DFT results

formula; space group; case; theory; remark; result; experiment
double perovskite Ba2CaTeO6; -; -; DFT-HSE06; -; "calculated smallest direct gap 5.35 eV; calculated electronic band gap E_g with SOC included 5.35 eV; volumetric mass density 6.03 g/cc; energy relative to the most stable decomposition products -76 meV atom⁻¹"; density 6.04 g/cm³ (perovskite-type, X-ray density)
Os3As2S4; P21; -; DFT-r2SCAN; -; magnetization M 0.0 μB per atom; -
Fe2MnSi; Fm-3m; -; OFR2; -; E_form -0.3 eV/atom; -
ReN2H; P3m1; -; r2SCAN+rVV10; -; V/N 9 Å^3/atom; -
MgHfN2; I4_1/amd; H(i) center; DFT-r2SCAN; in a cell of 24 atoms, may include the filling of a band; binding energy E_b of one inserted H atom -1.71 eV; -
TiW2MnFe5Al3; I-4m2; (116) surface plane, spin-restricted; DFT-r2SCAN; -; work function 4.7 eV; -
Mg4Rh6PtAs6; Im-3m; -; DFT-r2SCAN; -; E_form -0.7 eV/atom; -
HfSe5; Cmcm; -; r2SCAN+D4; -; "E_exf per unit area 13.8 meV/Å^2; E_exf (no vdW term) 3.9 meV/Å^2"; -
LiP3H2; Cc; -; DFT-r2SCAN; -; calculated VBM–CBM gap 2.2 eV; -
Y3V4O12; P21; -; DFT-HSE06; -; calculated VBM–CBM gap 1.0 eV; -
BeAl2SiO6; P-1; -; r2SCAN+rVV10; -; E_form -3.0 eV/atom; -
AgMg19Ge20N40; P1; -; DFT-r2SCAN; the magnetic order is undecided; magnetization M 0.0 μB per atom; -